crystal  space group  case  functional  remark  result  observed
LaNa2SbTe3S  Pm, monoclinic  -  PET-OMat-S+D3(BJ) (machine-learned potential)  -  E_f -1.04 eV per atom  -
Bi3Sr4Li4Sb  I4mm, tetragonal  +0.75% uniaxial strain along [100]  PBEsol  -  volume per atom 28.2 Å3/atom  -
bcc caesium  -  -  PBEsol  -  near-Fermi-level density of states (DOS, window half-width ≈ 0.2 eV) 1.286 states/eV per atom; mean Fermi velocity ⟨vF⟩ 5.299 10⁵ m/s; GH 0.69 GPa; Young's modulus (Voigt–Reuss–Hill average) 1.87 GPa; stiffness matrix element C11 2.35 GPa; stiffness matrix element C12 1.93 GPa  shear modulus 0.65 GPa (bcc), Young's modulus 1.7 GPa, C11 2.5 GPa (bcc, 298 K), C12 2.06 GPa (cubic, single crystal, 78 K)
BiSnGa  I4mm, tetragonal  -0.5% biaxial strain in the (100) plane  PBEsol  -  near-Fermi-level density of states (DOS, window half-width ≈ 0.2 eV) 0.499 states/eV per atom; mean Fermi velocity ⟨vF⟩ 11.25 10⁵ m/s; strain energy per atom 0.179 meV atom⁻¹; average in-plane stress (σxx + σyy)/2 (tensile > 0) -0.233 GPa  -
Ag4Pd2Ti  C2/m, monoclinic  +1% uniaxial strain along [010]  r2SCAN  -  volume per atom 16.3 Å3/atom  -
PtTaSi  Pnma, orthorhombic  -0.75% biaxial strain in the (001) plane  MACE-MPA-0 (machine-learned potential)  -  strain energy per atom 2.158 meV atom⁻¹; average in-plane stress (σxx + σyy)/2 (tensile > 0) -3.118 GPa  -
CoReTi4  Cmmm, orthorhombic  -  PBEsol  -  volume per atom 14.6 Å3/atom  -
Zn3Mg3Se5Te  P3m1, trigonal  -  PBEsol  -  stiffness matrix element C33 91.29 GPa; stiffness matrix element C44 15.44 GPa; ν (Hill average) 0.340; longitudinal acoustic velocity (polycrystalline average) 4.225 km/s; polycrystalline transverse sound velocity 2.080 km/s; Debye characteristic temperature from elastic data 237.1 K  -
Ta6Nb2HfC6  Immm, orthorhombic  -  PBEsol  -  volume per atom 13.0 Å3/atom  -
Au2Pd9Cr  I4/mmm, tetragonal  I4/mmm order with 67% unlike pairs  mBEEF  doubtful  total magnetic moment per atom 0.24 μ_B/atom  -
rhombohedral double perovskite BiBa2SbO6  -  -  PBEsol  -  median of the optical transition energies 6.669 eV  -
AsOF  P2_1/c, monoclinic  -  r2SCAN+D3(BJ)  -  E_f -1.75 eV per atom  -